1. D022 NbAl₃ in #139, Be atom occupying an Al lattice site (site 1 of 2), 16.7% Be: PBEsol+DMFT largest lasting moment of a d shell in the paramagnet 0.117 μB, largest instantaneous moment of a d shell 1.727 μB